PBE+D3 gives a sheet of α-SnO (space group P4/nmm) (1 layer) an electron affinity of 2.37 eV. Experimentally, SnO (P4/nmm) has an electron affinity of 3.8 eV (printed film about 4 nm thick, UPS).
r2SCAN gives Pb replacing As (Pb_As) in As2S6SnTl2 (space group P-3) (substituted fraction x = 1/6) a lattice constant a of 6.755 Å, a c lattice constant of 7.292 Å, an average distance from the dopant site to its 3 nearest neighbors of 2.657 Å and an atomic volume change ΔΩ/Ω_0 of 1.121 %.
PBEsol predicts that Na substituting for Ca in CaLa2S4 (space group I-42d) (1 in 4) has an energy of substitution of 3.22 eV.
PBEsol predicts that Zr replacing Ti (Zr_Ti) in C4Hf3Ti (space group Cmmm) (substituted fraction x = 1/4) has an energy of substitution of -0.21 eV.
r2SCAN+SOC gives PbSe2Sn (space group P4/mmm) a maximum phonon frequency at Γ (simulation cell) of 86.56 1/cm.
r2SCAN gives a (010)-oriented surface of FeB-type lanthanum monosilicide (t_film = 5.9 Å) a work function φ of 2.96 eV.
PBE gives a (11-20)-oriented surface of Al3InN4 (space group P3m1) (t_film = 6.4 Å) (remark: doubtful: it includes the strain energy of another functional's geometry) an E_surf of 1.63 J/m^2.
PET-MAD-S 1.6 (machine-learned potential) gives Cl replacing S (Cl_S) (next to 3 Sn) in S2SnTe2Ti (space group P3m1) (substituted fraction x = 1/8) (remark: doubtful: it includes the strain energy of another functional's geometry) an energy of substitution of -0.06 eV.
PBE gives the neutral Sc vacancy (V_Sc) (site 2 of 2) in AlN4Sc2Y (space group P2/m) (periodic cell with 32 atoms) (remark: doubtful: the moment doesn't fit the electron count, so bands are partly filled on this k-mesh) a cell spin magnetic moment of 1.174 μB and a maximum local spin moment of 0.245 μB.
PBE predicts that Sb substituting for S (next to 3 W) in NbWS4 (space group P-6m2) (1 in 16) has a density of states N(E) averaged over approximately E_F ± 0.4 eV of 0.487 states/eV per atom.
r2SCAN+D3(BJ) predicts that a sheet of Ga2SeTe (space group R3m) (1L) (remark: doubtful) has an ionization potential of 5.71 eV.
PBE gives a (10-10)-oriented surface of hafnium(III) nitride (HfN) (space group P6_3/mmc) (t_film = 5.5 Å) an E_surf of 1.93 J/m^2.